LAK + defect scattering theory gives a substitutional Ar impurity at the Ni site in NiAl (space group No. 221) (remark: not checked against measurements) a residual resistivity in the dilute limit of 15.1 μΩ cm per at.%.